Computed values

When CGe₂Pb₂Sn [P3m1, No. 156] is calculated with vdW-DF-C09, the ΔH_f is 0.7 eV per atom.

When Ag₂CuIn [P3m1, No. 156] is calculated with DFT (r2SCAN) (remark: doubtful: it includes the strain energy of another functional's geometry), the ΔH_f is 0.1 eV per atom.

When TiVC2 [R-3m] is calculated with DFT (r2SCAN) (remark: doubtful: it includes the strain energy of another functional's geometry), the ΔH_f is -0.8 eV per atom.

We ran DFT (PBEsol) on VMoCo2Si2 [P-4m2] (remark: doubtful: it includes the strain energy of another functional's geometry) and found that its ΔH_f is -0.4 eV per atom.